GW (G0W0 from HSE06) predicts that CsSbN2 (space group Fd-3m, cubic) has a computed energy band gap of 2.0 eV.

DFT-r2SCAN predicts that CaCuF6 (space group C2/m, monoclinic) has a D(E) averaged from about 0.2 eV below to about 0.2 eV above E_F of 0.226 states/eV per atom, a spin polarisation of the electronic states near the Fermi level of 99.98 % and a largest single-site spin moment (m_max) of 0.622 Bohr magnetons.

WC predicts that MnGaO3 (space group P63/mmc) has a net spin moment of 0.8 μB/atom.

PET-OMat-S (machine-learned potential) gives FeRuIr4 (space group P2/m) an enthalpy of formation of 0.0 eV/atom.